Simulation summary

ordered Ba2Zn0.5Hg0.5As0.5P1.5 [P1, no. 1] by r2SCAN meta-GGA (remark: doubtful: it includes the strain energy of another functional's geometry) -> ΔH_mix relative to Ba4Hg2AsP3 (P1) and Ba4Zn2AsP3 (P1) 8.821 meV/atom